DFT results

Ca₃VO₄ [Cmmm]
functional: HSE06
remark: not the ground state
heat of formation: -2.83 eV atom⁻¹

BaMg6Al2 [P4/mmm]
functional: OFR2
heat of formation: -0.10 eV atom⁻¹